Calculated properties

Q: What does binary-encounter-Bethe (BEB) theory on Hartree-Fock orbitals with an ωB97M-V threshold give for gaseous AlH3(OH2) (name: aquatrihydridoaluminium) (remark: this method missed its lab check)?
A: The peak total electron-impact ionization cross section is 6.81 Å².

Task: estimate the binary-encounter-Bethe (BEB) theory on G0W0 levels//ωB97X-D3(BJ) result for gaseous GePhCl3 (name: trichloro(phenyl)germane) (remark: this method missed its lab check).
Answer: peak total electron-impact ionization cross section 26.5 Å²

Task: estimate the binary-encounter-Bethe (BEB) theory on G0W0 levels//ωB97X-D3(BJ) result for gaseous [InF3]2 (name: indium trifluoride dimer) (remark: this method missed its lab check).
Answer: peak total electron-impact ionization cross section 14.3 Å²

Q: What does binary-encounter-Bethe (BEB) theory on G0W0 levels//ωB97X-D3(BJ) give for gaseous CBr3I (name: tribromoiodomethane) (remark: this method missed its lab check)?
A: The peak total electron-impact ionization cross section is 20.1 Å².

Task: estimate the binary-encounter-Bethe (BEB) theory on Hartree-Fock orbitals with an ωB97M-V threshold result for gaseous InMe2(NMe2) (name: (dimethylamido)dimethylindium) (remark: this method missed its lab check).
Answer: peak total electron-impact ionization cross section 18.3 Å²

Task: estimate the binary-encounter-Bethe (BEB) theory on G0W0 levels//ωB97X-D3(BJ) result for gaseous Al(nBu)Cl2 (name: butyldichloroaluminium) (remark: this method missed its lab check).
Answer: peak total electron-impact ionization cross section 21.1 Å²

Q: What does binary-encounter-Bethe (BEB) theory on G0W0 levels//ωB97X-D3(BJ) give for gaseous GaMe2(NEtMe) (name: (ethylmethylamido)dimethylgallium) (remark: this method missed its lab check)?
A: The peak total electron-impact ionization cross section is 21.4 Å².

Q: What does binary-encounter-Bethe (BEB) theory on G0W0 levels//ωB97X-D3(BJ) give for gaseous AsOF2 (name: difluorooxoarsenic) (remark: this method missed its lab check)?
A: The peak total electron-impact ionization cross section is 6.78 Å².

Task: estimate the binary-encounter-Bethe (BEB) theory on G0W0 levels//ωB97X-D3(BJ) result for gaseous In(OMe)3 (name: trimethoxoindium) (remark: this method missed its lab check).
Answer: peak total electron-impact ionization cross section 18.9 Å²

Task: estimate the binary-encounter-Bethe (BEB) theory on G0W0 levels//ωB97X-D3(BJ) result for gaseous Co(NH2)2 (name: diamidocobalt) (remark: not checked against measurements).
Answer: peak total electron-impact ionization cross section 10.0 Å² and electron energy at the peak of the ionization cross section 84 eV

Q: What does binary-encounter-Bethe (BEB) theory on Hartree-Fock orbitals with an ωB97M-V threshold give for gaseous SbH2Cl (name: chlorodihydridoantimony) (remark: this method missed its lab check)?
A: The peak total electron-impact ionization cross section is 8.53 Å².

Task: estimate the binary-encounter-Bethe (BEB) theory on G0W0 levels//ωB97X-D3(BJ) result for gaseous Y(OH) (name: hydroxoyttrium) (remark: not checked against measurements).
Answer: peak total electron-impact ionization cross section 8.68 Å² and electron energy at the peak of the ionization cross section 50 eV

Task: estimate the binary-encounter-Bethe (BEB) theory on Hartree-Fock orbitals with an ωB97M-V threshold result for gaseous AlH(OSiMe3) (name: hydrido(trimethylsiloxo)aluminium) (remark: this method missed its lab check).
Answer: peak total electron-impact ionization cross section 16.4 Å²

Q: What does binary-encounter-Bethe (BEB) theory on Hartree-Fock orbitals with an ωB97M-V threshold give for gaseous AlBr2 (name: aluminium dibromide) (remark: this method missed its lab check)?
A: The peak total electron-impact ionization cross section is 11.0 Å².

Task: estimate the binary-encounter-Bethe (BEB) theory on Hartree-Fock orbitals with an ωB97M-V threshold result for gaseous BEtCl2 (name: dichloro(ethyl)borane) (remark: this method missed its lab check).
Answer: peak total electron-impact ionization cross section 13.2 Å²

Q: What does binary-encounter-Bethe (BEB) theory on G0W0 levels//ωB97X-D3(BJ) give for gaseous Ga(NMe2)3 (name: tris(dimethylamido)gallium) (remark: this method missed its lab check)?
A: The peak total electron-impact ionization cross section is 29.3 Å².

Q: What does binary-encounter-Bethe (BEB) theory on G0W0 levels//ωB97X-D3(BJ) give for gaseous AsF3 (name: arsenic trifluoride) (remark: this method missed its lab check)?
A: The peak total electron-impact ionization cross section is 6.44 Å².

Q: What does binary-encounter-Bethe (BEB) theory on Hartree-Fock orbitals with an ωB97M-V threshold give for gaseous B(NCO)3 (name: tris(isocyanato)borane) (remark: this method missed its lab check)?
A: The peak total electron-impact ionization cross section is 12.9 Å².

Task: estimate the binary-encounter-Bethe (BEB) theory on Hartree-Fock orbitals with an ωB97M-V threshold result for gaseous Si(O)HMe (name: hydrido(methyl)oxosilicon) (remark: this method missed its lab check).
Answer: peak total electron-impact ionization cross section 7.56 Å²

Task: estimate the binary-encounter-Bethe (BEB) theory on Hartree-Fock orbitals with an ωB97M-V threshold result for gaseous ZnMe(NiPr2) (name: (diisopropylamido)(methyl)zinc) (remark: this method missed its lab check).
Answer: peak total electron-impact ionization cross section 23.8 Å²

Task: estimate the binary-encounter-Bethe (BEB) theory on G0W0 levels//ωB97X-D3(BJ) result for gaseous SnH2(py) (name: dihydrido(pyridine)tin) (remark: this method missed its lab check).
Answer: peak total electron-impact ionization cross section 18.9 Å²

Task: estimate the binary-encounter-Bethe (BEB) theory on Hartree-Fock orbitals with an ωB97M-V threshold result for gaseous SnF(OH)2 (name: fluorodihydroxotin) (remark: this method missed its lab check).
Answer: peak total electron-impact ionization cross section 7.46 Å²

Q: What does binary-encounter-Bethe (BEB) theory on G0W0 levels//ωB97X-D3(BJ) give for gaseous SnMe3Et (name: ethyltrimethyltin) (remark: this method missed its lab check)?
A: The peak total electron-impact ionization cross section is 20.5 Å².

Task: estimate the binary-encounter-Bethe (BEB) theory on G0W0 levels//ωB97X-D3(BJ) result for gaseous ZrCl3(OSiH3) (name: trichloro(siloxo)zirconium) (remark: not checked against measurements).
Answer: peak total electron-impact ionization cross section 19.7 Å² and electron energy at the peak of the ionization cross section 71 eV

Q: What does binary-encounter-Bethe (BEB) theory on G0W0 levels//ωB97X-D3(BJ) give for gaseous HfCl4(NMe3) (name: tetrachloro(trimethylamine)hafnium) (remark: not checked against measurements)?
A: The peak total electron-impact ionization cross section is 28.9 Å² and the electron energy at the peak of the ionization cross section is 71 eV.

Q: What does binary-encounter-Bethe (BEB) theory on G0W0 levels//ωB97X-D3(BJ) give for gaseous Mn(MeCp)(CO) (name: carbonyl(methylcyclopentadienyl)manganese) (remark: not checked against measurements)?
A: The peak total electron-impact ionization cross section is 22.0 Å² and the electron energy at the peak of the ionization cross section is 78 eV.

Task: estimate the binary-encounter-Bethe (BEB) theory on Hartree-Fock orbitals with an ωB97M-V threshold result for gaseous Si(iPr)F2 (name: difluoro(isopropyl)silicon) (remark: this method missed its lab check).
Answer: peak total electron-impact ionization cross section 12.0 Å²

Q: What does binary-encounter-Bethe (BEB) theory on G0W0 levels//ωB97X-D3(BJ) give for gaseous AsMe2(OiPr) (name: isopropoxydimethylarsine) (remark: this method missed its lab check)?
A: The peak total electron-impact ionization cross section is 21.2 Å².

Task: estimate the binary-encounter-Bethe (BEB) theory on G0W0 levels//ωB97X-D3(BJ) result for gaseous SnH2(tBu) (name: (tert-butyl)dihydridotin) (remark: this method missed its lab check).
Answer: peak total electron-impact ionization cross section 17.3 Å²

Task: estimate the binary-encounter-Bethe (BEB) theory on G0W0 levels//ωB97X-D3(BJ) result for gaseous AlH2(nPr) (name: dihydrido(propyl)aluminium) (remark: this method missed its lab check).
Answer: peak total electron-impact ionization cross section 13.1 Å²

Q: What does binary-encounter-Bethe (BEB) theory on Hartree-Fock orbitals with an ωB97M-V threshold give for gaseous CoCp(CO)(NCMe) (name: (acetonitrile)(carbonyl)(cyclopentadienyl)cobalt) (remark: not checked against measurements; its ionization threshold is unsure; a ground state's spin is unsure)?
A: The peak total electron-impact ionization cross section is 23.0 Å² and the electron energy at the peak of the ionization cross section is 84 eV.

Task: estimate the binary-encounter-Bethe (BEB) theory on G0W0 levels//ωB97X-D3(BJ) result for gaseous SiEt4 (name: tetraethylsilane) (remark: this method missed its lab check).
Answer: peak total electron-impact ionization cross section 28.3 Å²